Al4Rh5Mg (P4/mmm) by DFT (r2SCAN) => ε_1 at 633 nm -0.69, imaginary part of the dielectric function at 633 nm 18
Y2LiKTe4 (Cmcm) by r2SCAN+rVV10 => average partial charge on potassium by Bader partitioning 0.81 e, average partial charge on lithium by Bader partitioning 0.86 e, average partial charge on yttrium by Bader partitioning 1.88 e, average partial charge on tellurium by Bader partitioning -1.36 e
SrLa5N6 (C2/m) by DFT (r2SCAN) => elastic stiffness constant C46 -29.1 GPa
Ca(IO3)2·H2O (P21/c) by DFT (r2SCAN) => band-gap shift per unit pressure -20.2 meV/GPa, theoretical volume deformation potential of the band gap a_V 0.70 eV, theoretical V(∂E_g^dir/∂V) 0.45 eV, bulk modulus B 34.4 GPa
Zr3SiO (Cmcm) by DFT (r2SCAN) => nearest-neighbour Zr–O distance 2.22 Å, nearest-neighbour Zr–Si distance 2.70 Å
Sc6GeSi2Se3 (C2/m) by DFT (r2SCAN) => ħω_p 2.53 eV, rms electron group velocity at E_F 5.59 ×10⁵ m/s, ρλ 44.2 ×10⁻¹⁶ Ω m², ħω_p,min 2.28 eV, highest plasma frequency ω_p in any direction 2.69 eV, ρ_0λ along the best axis 39.5 ×10⁻¹⁶ Ω m²
Ni4ScP2 (P4_2/mnm) by DFT (r2SCAN) => ε_1 at 633 nm -4.4, imaginary part of the dielectric function at 633 nm 12
NaLa(SO4)2 (P-1) by DFT (r2SCAN) => shear modulus μ 31.3 GPa, Young's modulus E 81.4 GPa, Poisson coefficient 0.30, mass per unit volume 3.90 g/cm³, bulk modulus B 65.4 GPa, Ranganathan–Ostoja-Starzewski anisotropy index 0.81
Sr2LaSbO6 (Fm-3m) by DFT (r2SCAN) => average partial charge on strontium by Bader partitioning 1.67 e, average partial charge on lanthanum by Bader partitioning 2.09 e, average partial charge on antimony by Bader partitioning 3.07 e, average partial charge on oxygen by Bader partitioning -1.41 e
AuCsSb2 (C2/m) by r2SCAN+rVV10 => DOS(E_F) (with SOC) 0.03 per eV per atom
YBiRu2O7 (Imma) by DFT (r2SCAN) => occupation n_4d per Ru atom 5.9, DOS-weighted average of E − E_VBM over occupied Ru 4d states -3.59 eV, occupation n_2p per O atom 4.9, DOS-weighted average of E − E_VBM over occupied O 2p states -4.50 eV
Sn2Ni2ZrSc (R3m) by DFT (r2SCAN) => Sc 3d partial density of states at the Fermi level per eV per Sc atom 0.88, Zr 4d partial density of states at the Fermi level per eV per Zr atom 0.75, Ni 3d partial density of states at the Fermi level per eV per Ni atom 0.39, Sn 5s partial density of states at the Fermi level per eV per Sn atom 0.009, Sn 5p partial density of states at the Fermi level per eV per Sn atom 0.44